We ran mTASK on Te(Mg) in NaCl-type MgSe (1 in 27) and found that its theoretical widest gap in the density of states around EF is 1.481 eV and its theoretical energy of the lowest unoccupied state relative to the highest occupied state is 1.481 eV. Experiment gives undoped MgSe (zincblende, F-43m) a band gap of 4.0 eV.
We ran DFT-r2SCAN on Li5AuO4 (lithium gold oxide) (C2/m) and found that its theoretical widest gap in the density of states around EF is 2.435 eV and its theoretical energy of the lowest unoccupied state relative to the highest occupied state is 2.435 eV.